crystal	space group	theory	ΔE$_{f}$ [eV/atom]
RuCo$_{5}$	#12	PBEsol	0.12